Calculated properties

We ran r²SCAN+rVV10 on monoclinic C15H17FN2O5 (space group P2_1) and found that its VB1–VB2 splitting is 0.04 eV.

We ran r2SCAN on orthorhombic Na2LiGaAs2 (space group Cmce) and found that its VB1–VB2 splitting is 0.05 eV.

We ran r²SCAN+rVV10 on tetragonal CsPb(BF4)Br2 (space group P-4m2) and found that its VB1–VB2 splitting is 1.13 eV.

We ran r²SCAN+rVV10 on Rb4InI5 (space group I4) and found that its VB1–VB2 splitting is 1.22 eV.

When triclinic C10H10Br2N2O3 (space group P-1) is calculated with r²SCAN+rVV10, the VB1–VB2 splitting is 0.05 eV.

When monoclinic C11H15Cl2NO2 (space group P2_1) is calculated with r²SCAN+rVV10, the VB1–VB2 splitting is 0.01 eV.

We ran r²SCAN+rVV10 on tetragonal KNa2Mg2H7 (space group I4/mmm) and found that its VB1–VB2 splitting is 0.00 eV.

When triclinic C16H11BrN2O3 (space group P-1) is calculated with r²SCAN+rVV10, the VB1–VB2 splitting is 0.14 eV.

When orthorhombic Cs3KOBr2 (space group Immm) is calculated with r²SCAN+rVV10, the VB1–VB2 splitting is 0.49 eV.

When monoclinic K3NdAc2Te6 (space group C2/m) is calculated with r²SCAN+rVV10, the VB1–VB2 splitting is 0.00 eV.

We ran r2SCAN on orthorhombic potassium beryllium oxalate (space group Pnma) and found that its VB1–VB2 splitting is 0.00 eV.

We ran r²SCAN+rVV10 on cubic ordered Cs0.25Na0.75SrCl3 (space group Im-3) and found that its VB1–VB2 splitting is 0.00 eV.

When rhombohedral Mg2(BO3)F (space group R-3c) is calculated with r2SCAN, the VB1–VB2 splitting is 0.00 eV.

When orthorhombic BaY2TiN4 (space group Cmcm) is calculated with r2SCAN, the VB1–VB2 splitting is 0.19 eV.

We ran r2SCAN on NaYF4 (space group P4/mmm) and found that its VB1–VB2 splitting is 0.12 eV.

We ran r2SCAN on Cd3(BO3)2 (space group P-1) and found that its VB1–VB2 splitting is 0.11 eV.

We ran r²SCAN+rVV10 on triclinic C6H16Cl2P2Sn (space group P-1) and found that its VB1–VB2 splitting is 0.01 eV.

When K2B2S5 (space group Pnma) is calculated with r²SCAN+rVV10, the VB1–VB2 splitting is 0.00 eV.

We ran r2SCAN on tetragonal LiCd2GaO4 (space group I-4) and found that its VB1–VB2 splitting is 0.04 eV.

When monoclinic KCaZnBr5 (space group C2/c) is calculated with r²SCAN+rVV10, the VB1–VB2 splitting is 0.03 eV.

When orthorhombic BaAsF5 (space group Pbcm) is calculated with r2SCAN, the VB1–VB2 splitting is 0.00 eV.

We ran r²SCAN+rVV10 on RbAlS3 (space group Cc) and found that its VB1–VB2 splitting is 0.26 eV.

We ran r²SCAN+rVV10 on Hg3S2 (space group Fdd2) and found that its VB1–VB2 splitting is 0.39 eV.

When triclinic Tl2B4O7 (space group P-1) is calculated with r2SCAN, the VB1–VB2 splitting is 0.04 eV.